Simulation summary

With optB88-vdW//rev-vdW-DF2, we obtain for the reaction Ti(C6H6)2* → Ti(cyclo[CCHCHCHCHCH])(C6H6)* + H* on N/Ti-terminated TiN(100) (remark: this method puts whole depositions too far uphill) a reaction energy E_rxn, non-interacting separate adsorbates of -0.15 eV.
Calculations on the reaction Mo2N(s) + MoO2Br2(g) → MoBr2(s) + MoO2(s) + MoN(s) with r2SCAN+rVV10//rev-vdW-DF2 (remark: this method missed its lab check, putting depositions too far uphill) yield a ΔE_rxn (electronic) of -3.03 eV, a free energy change of the reaction at 200 °C, 1 bar of each gas of -1.77 eV, a free energy change of the reaction at 300 °C, 1 bar of each gas of -1.52 eV and a free energy change of the reaction at 400 °C, 1 bar of each gas of -1.27 eV.
With DFT-HSE06, we obtain for a complex of Ge incorporated on the Si sublattice and Cu at an interstitial site in α-quartz silica (P3221, trigonal) (charge 0, spin 1/2, about C1 symmetry, nucleus: Cu with 2 O at 1.93 to 1.98 Å and 1 Ge at 2.33 Å, part of the defect and with the most spin) (remark: transition-metal guests' couplings missed their lab check; this charge is never the stable one; the orbital term is left out, and may be large) an axial hyperfine parameter b of copper-63 (A∥ = a_iso + 2b) of -92.9 MHz.
Calculations on Hf on Si's site near the interface of orthorhombic Hf0.5Zr0.5O2(100) on amorphous SiO2 (2.1 Å into the amorphous SiO2 from interface 2, at a site bonded to 4 O) with DFT-r2SCAN (remark: one site in one model; includes a wider rearrangement of the stack; involves a charge at which the stack's own anions bond to each other; not converged with the cell's size; its depth differs with its charge; the same calculation in HSE06 missed its lab check) yield an effective U for charge state +2 of 0.55 eV and an effective U for charge state +1 of -0.04 eV.
Calculations on a surface Co atom (bonded to 9 Co, and to N of the adsorbate; 0.2 Å above the adsorbate-free surface's top heavy atom) beside intact adsorbed HNMe2 on clean Co(0001) (surface coverage 1.19 nm⁻²) with PBEsol ΔSCF on r2SCAN+rVV10 geometries (remark: its lab check passed, but had no case like this; its calibration, in a metal, may not carry over; about the mean of a spin-split line) yield a Co 2p3/2 binding energy (referenced to the Fermi level, calibrated to one measured line) of 778.24 eV.
Calculations on the reaction N-H* + ZrCl4 → N-ZrCl3* + HCl (first ligand exchange) on AlN(10-10) with NH2 and H coadsorbed on all surface Al and N sites, respectively (one per site) (computational cell spanning 0.93 nm^2) with r2SCAN+rVV10 (remark: other bonds change too) yield a zero-point correction to the activation barrier (from an intermediate) of 0.00 eV, a zero-point energy of the transition state relative to that of the isolated reactants of -0.05 eV and a ΔZPE (separated reactants → separated products) of -0.09 eV.
With PBE0-D3(BJ)//ωB97X-D3(BJ), we obtain for the gas-phase protolysis Rh(CH2CHCH2)(CO)2 + PH3 → Rh(PH2)(CO)2 + CH3CHCH2 (remark: the same calculation in ωB97M-V missed its lab check on activation energies) a H(TS) − ΣH(isolated starting reactants) at 298 K for step 2 of 2 on the singlet path of 74.8 kJ/mol.
Calculations on C on O's site next to Nb on Zr's site in monoclinic ZrO2 (P21/c) (charge +3, at a 3-fold site of O, C1 symmetry, atom: the defect's C, with 2 O, 1 Nb and 2 Zr as neighbours) with DFT-r2SCAN yield a maximum eigenvalue of the atom's 3×3 on-site Hessian block (all other atoms frozen) of 32.1 eV/Å², a self-force constant along the middle principal axis with the rest of the lattice frozen of 20.2 eV/Å² and an on-site force constant along the softest direction (all other atoms fixed) of 9.81 eV/Å².
Calculations on La_Al near the a-Al2O3/a-InGaZnO4 interface (0.7 Å into the amorphous InGaZnO4 from interface 2, at a site bonded to 4 O, Fermi level at the VBM of amorphous InGaZnO4, against double hcp La and fcc Al) with DFT-r2SCAN (remark: one site in one model; includes a wider rearrangement of the stack; not checked against measurements) yield a formation energy (q = 0) of 0.22 eV.
With PBE0-D3(BJ)//ωB97X-D3(BJ), we obtain for the gas-phase ion-pair formation e⁻ + BMe2(NC4H8) → BMe2⁻ + NC4H8⁺ (rearranged) + e⁻ (ligand: pyrrolidino) (remark: not checked against measurements) a reaction threshold energy from thermochemistry at 0 K of 10.52 eV.
Calculations on an O atom (bonded to 1 Ga and 3 Zn at 1.83 to 2.44 Å) in non-crystalline Ga-Zn oxide of metal composition Ga:Zn = 1:5 (sample 7, generated by quenching, no defect introduced) with HSE06 on r2SCAN geometries (remark: such values missed their lab check; a learned potential made the glass) yield a ¹⁷O NMR quadrupolar coupling parameter C_Q of 3.66 MHz.
With DFT (LDA), we obtain for a 4-layer GaS stack with AbbA BaaB AbbA BaaB stacking (bottom-up stacking notation, uppercase anions) (remark: not checked against measurements) a Δz between the facing atomic planes of layers 1 and 2 (bottom layer = 1) of 3.053 Å, a Δz between the facing atomic planes of layers 2 and 3 (bottom layer = 1) of 3.050 Å and a Δz between the facing atomic planes of layers 3 and 4 (bottom layer = 1) of 3.053 Å.